DFT (r2SCAN) gives NaTlF4 in I4_1/amd a volume of 12.9 Å³ per atom.